Computed values

With r2SCAN, we obtain for Ca2Rh4Ga3Sn [P-4m2, #115] a σ_abs/V for a small spherical nanoparticle in water at λ = 400–700 nm of 23 μm²/μm³ and a σ_abs/V for a small spherical nanoparticle in water at λ = 700–1350 nm of 5.4 μm²/μm³.
With r2SCAN, we obtain for La2Mg3Ni2Zn [Cm, #8] a σ_abs/V for a small spherical nanoparticle in water at λ = 400–700 nm of 16 μm²/μm³ and a σ_abs/V for a small spherical nanoparticle in water at λ = 700–1350 nm of 5.3 μm²/μm³.
With r2SCAN, we obtain for NiCu2Au4 [I4/mmm, #139] a σ_abs/V for a small spherical nanoparticle in water at λ = 400–700 nm of 19 μm²/μm³ and a σ_abs/V for a small spherical nanoparticle in water at λ = 700–1350 nm of 5.3 μm²/μm³.
Calculations on Sr2AuAl4Si3 [P-4m2] with r2SCAN yield a σ_abs/V for a small spherical nanoparticle in water at λ = 400–700 nm of 14 μm²/μm³ and a σ_abs/V for a small spherical nanoparticle in water at λ = 700–1350 nm of 4.3 μm²/μm³.
Calculations on BaMg5In7 [Imm2, #44] with r2SCAN yield a σ_abs/V for a small spherical nanoparticle in water at λ = 400–700 nm of 8.9 μm²/μm³ and a σ_abs/V for a small spherical nanoparticle in water at λ = 700–1350 nm of 2.8 μm²/μm³.
With r2SCAN+rVV10, we obtain for CuGaTe2 [R3m, #160] a σ_abs/V for a small spherical nanoparticle in water at λ = 400–700 nm of 6.9 μm²/μm³ and a σ_abs/V for a small spherical nanoparticle in water at λ = 700–1350 nm of 4.2 μm²/μm³.
With r2SCAN, we obtain for TaNb2MoCo2 [Fmm2] a σ_abs/V for a small spherical nanoparticle in water at λ = 400–700 nm of 9.9 μm²/μm³ and a σ_abs/V for a small spherical nanoparticle in water at λ = 700–1350 nm of 3.2 μm²/μm³.
With r2SCAN, we obtain for Ca2RuZn2 [Immm, #71] a σ_abs/V for a small spherical nanoparticle in water at λ = 400–700 nm of 18 μm²/μm³ and a σ_abs/V for a small spherical nanoparticle in water at λ = 700–1350 nm of 5.6 μm²/μm³.
Calculations on LaHfNbIr2 [I-4m2, #119] with r2SCAN yield a σ_abs/V for a small spherical nanoparticle in water at λ = 400–700 nm of 14 μm²/μm³ and a σ_abs/V for a small spherical nanoparticle in water at λ = 700–1350 nm of 5.8 μm²/μm³.
Calculations on Sr2Ag4In5 [Fmmm, #69] with r2SCAN yield a σ_abs/V for a small spherical nanoparticle in water at λ = 400–700 nm of 20 μm²/μm³ and a σ_abs/V for a small spherical nanoparticle in water at λ = 700–1350 nm of 4.4 μm²/μm³.
Calculations on Heusler Co2TiSn [Fm-3m, #225] with r2SCAN yield a σ_abs/V for a small spherical nanoparticle in water at λ = 400–700 nm of 8.0 μm²/μm³ and a σ_abs/V for a small spherical nanoparticle in water at λ = 700–1350 nm of 2.2 μm²/μm³.
Calculations on MoFe4Ir [F-43m, #216] with r2SCAN yield a σ_abs/V for a small spherical nanoparticle in water at λ = 400–700 nm of 9.5 μm²/μm³ and a σ_abs/V for a small spherical nanoparticle in water at λ = 700–1350 nm of 3.3 μm²/μm³.
Calculations on Pd8PtZn2 [C2/m, #12] with r2SCAN yield a σ_abs/V for a small spherical nanoparticle in water at λ = 400–700 nm of 16 μm²/μm³ and a σ_abs/V for a small spherical nanoparticle in water at λ = 700–1350 nm of 3.3 μm²/μm³.
With r2SCAN, we obtain for Nb2GeC MAX phase [P63/mmc, #194] a σ_abs/V for a small spherical nanoparticle in water at λ = 400–700 nm of 12 μm²/μm³ and a σ_abs/V for a small spherical nanoparticle in water at λ = 700–1350 nm of 4.6 μm²/μm³.
Calculations on Ba3AuIn3Ge2 [P-62m, #189] with r2SCAN yield a σ_abs/V for a small spherical nanoparticle in water at λ = 400–700 nm of 16 μm²/μm³ and a σ_abs/V for a small spherical nanoparticle in water at λ = 700–1350 nm of 3.8 μm²/μm³.
Calculations on La2Zn3In2 [C2/m, #12] with r2SCAN yield a σ_abs/V for a small spherical nanoparticle in water at λ = 400–700 nm of 16 μm²/μm³ and a σ_abs/V for a small spherical nanoparticle in water at λ = 700–1350 nm of 5.2 μm²/μm³.
Calculations on Ca8Pt2Sb [C2/m, #12] with r2SCAN yield a σ_abs/V for a small spherical nanoparticle in water at λ = 400–700 nm of 31 μm²/μm³ and a σ_abs/V for a small spherical nanoparticle in water at λ = 700–1350 nm of 7.4 μm²/μm³.
With r2SCAN, we obtain for Y2Pd9Ag [P4/mmm, #123] a σ_abs/V for a small spherical nanoparticle in water at λ = 400–700 nm of 13 μm²/μm³ and a σ_abs/V for a small spherical nanoparticle in water at λ = 700–1350 nm of 7.2 μm²/μm³.
With r2SCAN, we obtain for SmAsSe [P4/nmm, #129] a σ_abs/V for a small spherical nanoparticle in water at λ = 400–700 nm of 24 μm²/μm³ and a σ_abs/V for a small spherical nanoparticle in water at λ = 700–1350 nm of 4.0 μm²/μm³.
With r2SCAN, we obtain for Ti2IrPd5 [Pbam, #55] a σ_abs/V for a small spherical nanoparticle in water at λ = 400–700 nm of 7.7 μm²/μm³ and a σ_abs/V for a small spherical nanoparticle in water at λ = 700–1350 nm of 2.1 μm²/μm³.
Calculations on RhPdBi2 [P-3m1, #164] with r2SCAN yield a σ_abs/V for a small spherical nanoparticle in water at λ = 400–700 nm of 18 μm²/μm³ and a σ_abs/V for a small spherical nanoparticle in water at λ = 700–1350 nm of 3.8 μm²/μm³.
With r2SCAN, we obtain for BaCu9Ge4 [I4/mcm, #140] a σ_abs/V for a small spherical nanoparticle in water at λ = 400–700 nm of 16 μm²/μm³ and a σ_abs/V for a small spherical nanoparticle in water at λ = 700–1350 nm of 3.8 μm²/μm³.
Calculations on ScMgPt2 [P4/mmm, #123] with r2SCAN yield a σ_abs/V for a small spherical nanoparticle in water at λ = 400–700 nm of 21 μm²/μm³ and a σ_abs/V for a small spherical nanoparticle in water at λ = 700–1350 nm of 5.5 μm²/μm³.
Calculations on YNiZn2 [Cmcm, #63] with r2SCAN yield a σ_abs/V for a small spherical nanoparticle in water at λ = 400–700 nm of 15 μm²/μm³ and a σ_abs/V for a small spherical nanoparticle in water at λ = 700–1350 nm of 6.1 μm²/μm³.